Calculated properties

Task: estimate the rev-vdW-DF2//r2SCAN+rVV10 result for the reaction [C2H5O]* + MoCl5 → Cl* + [C2H5O]MoCl4 at a full inhibitor layer of ethanol (bound by EtOH → C2H5O* + ½ H2; 6.7 per nm²) on bare TiN(100) slab (in-plane cell area 1.78 nm²) (remark: not checked against measurements; the separated products may be too high).
Answer: reaction energy from the separated reactants to the separated products -0.58 eV

Task: estimate the rev-vdW-DF2 result for the loss of one Br atom from adsorbed AlBr3 to the Mo(111) surface, leaving AlBr2* and Br* (remark: this method puts whole depositions too far uphill).
Answer: reaction energy for separately adsorbed reactants and products -0.39 eV

Task: estimate the rev-vdW-DF2 on r2SCAN+rVV10 geometries result for the reaction Si-O + HF → Si-F + H-O of one molecule with one Si-O bond in a-SiOₓ (x = 1.5, Si44O66 model) (lowest obtained in a survey of bonds of the same type) (remark: the same calculation in r2SCAN+rVV10 missed its lab check on reaction energies; the glass is a bond-switching model).
Answer: net reaction energy E_rxn (reference: molecule in vacuum and empty glass matrix, negative values favorable) -0.55 eV

Task: estimate the rev-vdW-DF2//r2SCAN+rVV10 result for the reaction [C2H3O2]* + Ru(chd)(CO)3 → [C2H3O2]Ru(chd)(CO)2* + CO (Ru(chd)(CO)3 = tricarbonyl(1,3-cyclohexadiene)ruthenium) at a full inhibitor layer of acetic acid (bound by AcOH + NH2* → C2H3O2* + NH3; 4.3 per nm²), less one molecule per cell, on a-Si3N4 surface bearing 4.3 NH2 groups and 4.3 NH groups per nm² (in-plane cell area 1.16 nm²) (remark: not checked against measurements; its edge-sharing tetrahedra may be unusually reactive; one patch of a glass that a learned potential made; the separated products may be too high; the slab has a lower form).
Answer: reaction energy from the separated reactants to the separated products 0.98 eV

Task: estimate the optB88-vdW//rev-vdW-DF2 result for the loss of H from cyclo[CH2CH2CHCHCH](a) to yield CpH(a) + H(a) on Mo3Si (Si-terminated (110) surface) (remark: not checked against measurements).
Answer: reaction energy for separately adsorbed reactants and products 0.43 eV

Task: estimate the rev-vdW-DF2 on r2SCAN+rVV10 geometries result for the reaction Si-C + HBr → Si-Br + H-C of one molecule with one Si-C bond in amorphous SiBCN with 8% H (modelled as Si28B24N54C8H10) (lowest found in a search over such bonds) (remark: the same calculation in r2SCAN+rVV10 missed its lab check on reaction energies; the glass is a bond-switching model; this glass's gap and easiest reactions may be those of defects; the attacked bond doesn't fully break).
Answer: net reaction energy E_rxn (reference: molecule in vacuum and empty glass matrix, negative values favorable) -2.63 eV

Task: estimate the rev-vdW-DF2 result for dissociation of adsorbed RhH(PF3)3 into adsorbed Rh(PF3)3 and an adsorbed H atom on Si-terminated MnP-type RhSi(011) (axes b < a < c) (remark: this method puts whole depositions too far uphill).
Answer: reaction energy for separately adsorbed reactants and products -0.32 eV

Q: What does rev-vdW-DF2 give for the reaction Ni(CH3CH(CH3)NC(CH3)NC(CH3)CH3)* → Ni* + CH3CH(CH3)NC(CH3)NC(CH3)CH3* on Ni-terminated δ-Ni2Si(100) (axes b < a < c) (remark: this method puts whole depositions too far uphill)?
A: The reaction energy for separately adsorbed reactants and products is 0.13 eV.